{"compound": "diffusion of the interstitial O along the Σ5 (310)[001] symmetric tilt grain boundary in θ-CuAl2", "method": "RPBE", "remark": "not checked against measurements", "defect segregation energy with respect to bulk CuAl2 (negative = bound) [eV]": -0.16}